DFT results

Within r2SCAN on r2SCAN+rVV10 geometries, a Hf atom (bonded to 4 Cl, and to 2 O of the surface) of intact adsorbed HfCl4 on hydroxyl-covered monoclinic HfO₂(1̄11) with OH densities of 2.3 nm⁻² (terminal) and 2.3 nm⁻² (bridging) (coverage 0.76 per nm²) (remark: partly dissociated, with a bond stretched by over 18%; at best metastable, as a reacted form is lower; a bond of the surface opens) is found to have a Bader charge on Hf in the ground state of 2.48 e, a Bader charge of Hf with the core hole (hole charge included) of 2.52 e and an adsorbate Bader electron gain in the core-hole state (overstates charge transfer) of 0.36.